DFT results

According to HSE06+SOC, holes in SrLaScO4 in Cmc21 has a maximum PF/τ at 300 K of 12 ×10¹⁰ W/(m K² s), a maximum PF/τ at 600 K of 21 ×10¹⁰ W/(m K² s) and a maximum PF/τ at 900 K of 24 ×10¹⁰ W/(m K² s).
At the r2SCAN+rVV10 level, Ag₂CuPTe₄ in I4̄ (for T = 300 K) shows a κ_lat of 0.52 W/(m·K), a κ_lat without phonon-isotope scattering of 0.52 W/(m·K), a κph with boundary scattering for 100 nm grains of 0.46 W/(m·K), a lattice heat diffusivity of 0.37 mm²/s, a volumetric heat capacity at constant volume of 1.41 MJ/(m³ K) and an anharmonic linewidth/frequency (heat-capacity-weighted, %) of 6.8.
According to r²SCAN, magnesium metasilicate in Pbcn (for T = 300 K) has a cubic-to-harmonic force ratio in percent at classical thermal displacements of 13, a percentage contribution of four-phonon processes to the scattering of heat-carrying phonons of 8 and a coherence contribution to lattice thermal conductivity in percent of 16.
According to r²SCAN, TiP-type zirconium monoarsenide in P6₃/mmc has a pressure coefficient of the highest-frequency mode of 3.2 cm-1/GPa, a Grüneisen parameter of the highest-frequency mode of 1.55, a smallest Gruneisen parameter of phonon modes at 50 cm-1 and above of 1.4 and a bulk modulus of 126 GPa.
According to r²SCAN, Ca5Ga6O14 in Cmc21 (at 300 K) has a median free path ℓ of the phonons that carry heat of 27 nm, a median velocity of the phonons responsible for heat conduction of 3.1 km/s and a median lifetime of the phonons responsible for heat conduction of 6.7 ps.
At the r²SCAN level, scandium oxide in R3̄c (for T = 600 K) shows a κL ∥ a (within one 100 nm grain) of 5.6 W/(m·K), an intragrain lattice thermal conductivity along b for a grain size of 100 nm of 5.6 W/(m·K) and a phonon thermal conductivity in the c direction inside one 100 nm grain of 5.2 W/(m·K).
At the r2SCAN+SOC level, holes in SnGe4O9 in C2 shows a thermoelectric power (TEP) at 600 K with doping of 1e+18 per cubic centimetre of 795 uV/K, a thermoelectric power (TEP) at 600 K with doping of 1e+19 per cubic centimetre of 597 uV/K, a thermoelectric power (TEP) at 600 K with doping of 1e+20 per cubic centimetre of 398 uV/K and a thermoelectric power (TEP) at 600 K with doping of 1e+21 per cubic centimetre of 199 uV/K.
According to r²SCAN, FeAl₆ in Cmcm has an electron-phonon coupling parameter λep of 0.45, a percentage of the electron-phonon coupling constant λ from the three lowest branches of 21 %, a superconducting Tc of 0.84 K, a superconducting critical temperature Tc (anisotropic calculation) of 0.91 K, a Tc^McMillan of 1.0 K and a Tc (Allen-Dynes) of 1.1 K.